When the reaction H* + H* → H2(g) (recombinative desorption) at neighbouring atoms of two dimers in one row (Ge-H and Ge-H) on otherwise bare Si0.5Ge0.5(001)-2×1 surface, biaxially strained by −2.0% to match the in-plane lattice of Si (2.36 nm² surface cell) is calculated with r2SCAN+rVV10 (remark: one random arrangement of the alloy), the R(H-H) in the transition-state geometry, new bond is 1.04 angstrom, the TS bond length of the shorter of the two Ge–H bonds that are cleaved is 1.81 angstrom, the transition-state interatomic distance of the Ge–H bond broken in the reaction, larger of two values is 1.83 angstrom and the lower bound on the TS imaginary frequency is 917 cm⁻¹.
We ran r2SCAN+rVV10 on the reaction O-H* + SiH2I2 → O-SiHI2* + H2 on amorphous SiO2 with 4.1 OH/nm² (1.45 nm² supercell) (remark: one patch of a glass that a learned potential made; the slab has a lower form) and found that its H-H separation at the saddle point (bond formed in the reaction) is 1.12 angstrom, its Si–O separation at the saddle point for the bond that forms is 1.73 angstrom, its dTS(O–H) of the bond cleaved in the reaction is 1.12 angstrom, its dTS(Si–H) of the bond cleaved in the reaction is 1.60 angstrom and its lower limit of the transition-state imaginary frequency is 623 cm⁻¹.
We ran r2SCAN+rVV10 on the reaction GeH2* → Ge* + H2(g) (elimination from an adsorbed fragment; the group's H leaves with one of its own H atoms) bridging neighbouring atoms of two dimers in one row (Si and Si) on otherwise clean Si(001)-2×1 (2.36 nm² cell) and found that its R(H-H) in the transition-state geometry, new bond is 1.22 angstrom, its TS bond length of the shorter of the two Ge–H bonds that are cleaved is 1.60 angstrom, its transition-state interatomic distance of the Ge–H bond broken in the reaction, larger of two values is 1.73 angstrom and its lower bound on the TS imaginary frequency is 1216 cm⁻¹.